Simulation summary

CuWTe<sub>2</sub>Cl in P3m1 was studied in HSE06+D3, where its calculated band gap equals 1.43 eV.
As measured, PbS (Fm-3m) has a band gap of 0.41 eV (direct). Within hybrid DFT (HSE06), galena (lead sulphide) is found to have a calculated band gap of 0.85 eV.